Simulation summary

Compound  Space group  Functional  Result
intermetallic Nb3Mo5  Imm2  DFT-r2SCAN  reflectivity at 450 nm 59 %; reflectivity at 550 nm 61 %; reflectivity at 633 nm 62 %; reflectivity at 650 nm 62 %
CsTlZnCl4 (cesium thallium zinc chloride)  P2_1/m  r²SCAN+rVV10  me* 0.75 m₀
BaAg2GaTe4 (barium silver gallium telluride)  I-42m  r²SCAN+rVV10  number of electrons in occupied 4d states per Ag atom 9.8; occupied Ag 4d band center relative to the Fermi level -4.16 eV; number of electrons in occupied 5p states per Ba atom 6.0; occupied Ba 5p band center relative to the Fermi level -13.16 eV; number of electrons in occupied 4s states per Ga atom 1.1; occupied Ga 4s band center relative to the Fermi level -7.15 eV
intermetallic NiAgZn2  R-3m  DFT-r2SCAN  dNN(Ni–Zn) 2.47 Å; minimum Ag–Ag interatomic distance 2.76 Å
intermetallic Pd12AuSn3  P4/mmm  DFT-r2SCAN  number of electrons in occupied 5p states per Sn atom 2.4; occupied Sn 5p band center relative to the Fermi level -4.24 eV
Mg16Al12P (magnesium aluminum phosphide)  R3m  DFT-r2SCAN  free-carrier plasma frequency 3.21 eV; RMS Fermi velocity 4.51 ×10⁵ m/s; product of resistivity and mean free path 24.3 ×10⁻¹⁶ Ω m²; lowest plasma frequency ωp 3.06 eV; maximum Drude plasma frequency 3.29 eV; ρλ along the most favorable axis 23.1 ×10⁻¹⁶ Ω m²
Cs3Ca2At2Cl5  I4/mmm  r²SCAN+rVV10  average Bader volume of Cs 38.6 Å3; average Bader volume of Ca 13.2 Å3; average Bader volume of At 63.0 Å3; average Bader volume of Cl 33.7 Å3
intermetallic CaYAu4Zn2  P4/mmm  DFT-r2SCAN  real permittivity ε′ at 633 nm -18; ε2 at 633 nm 7.5
intermetallic Sr2Ag3In4Sn  P-4m2  DFT-r2SCAN  reflectivity at 450 nm 57 %; reflectivity at 550 nm 58 %; reflectivity at 633 nm 56 %; reflectivity at 650 nm 56 %
Sm2MoO6  C2/c  DFT-r2SCAN  B/G 2.16; longitudinal acoustic velocity 5.35 km/s; speed of sound (transverse waves) 2.86 km/s; average sound velocity 3.20 km/s; ΘD 400 K; κ_min 1.1 W m⁻¹ K⁻¹
Rb3AgCr2O8 (rubidium silver chromium oxide)  P-3m1  DFT-r2SCAN  electron DOS effective mass 17 m₀; effective density of states in the conduction band at room temperature 1.7e+21 cm⁻³; energy difference between the first and second conduction bands 0.02 eV; hole eff. mass 20 m₀; hole density-of-states effective mass 23 m₀; effective density of states at the valence band edge at room temperature 2.8e+21 cm⁻³
ScRh2Si (scandium rhodium silicide)  I4/mmm  DFT-r2SCAN  DOS at the Fermi level 0.27 per eV per atom